Computed values

| Compound | Case | Functional | Remark | Result |
|---|---|---|---|---|
| the aqueous equilibrium [Ta(O2)2(OH)2(H2O)]⁻ ⇌ [Ta(O2)2(OH)3]²⁻ + H⁺ | ligand, in any protonation state: peroxide | ωB97M-V/SMD//B3LYP-D4 with 12 explicit outer waters | this method missed its lab check; the method's mean absolute error on like measurements is 1.6 log units | acidity constant pK_a at 25 °C 8.6; Δ_rG° at 25 °C 48.9 kJ mol⁻¹ |
| isolated slab with 5 metal-atom layers built from bulk ferroelectric Pca21 ZrO2 in the (111) orientation | polar axis [001], (1×2) surface cell of 92 Å² with 3 × (OH⁻ adsorbed on the P+ surface, H⁺ on the P− surface) | r2SCAN+rVV10 | not checked against measurements | mid-film polar off-centering as a proportion of bulk, measured along the bulk off-centering direction 126 %; magnitude of the in-plane cation–anion polar displacement at the film center 0.274 Å; out-of-plane cation displacement relative to the anions at the slab centre (towards the positive face) 0.241 Å |